Calculated properties

Calculations on Au3NbSe2STe (Cm) with HSE yield a mass per unit volume of 7.331 g cm⁻³, a mean nearest-neighbour distance of 2.474 Å, a length of lattice vector a of 8.600 Å, a lattice parameter b of 8.659 Å, a lattice constant c of 6.105 Å and a lattice angle β of the conventional cell of 93.63 degrees.
Calculations on Ba2Nb2O7 (C2/m) with GGA-PBEsol yield a mass per unit volume of 4.329 g cm⁻³, a mean nearest-neighbour distance of 1.986 Å, a length of lattice vector a of 7.864 Å, a lattice parameter b of 10.46 Å, a lattice constant c of 5.454 Å and a lattice angle β of the conventional cell of 101.8 degrees.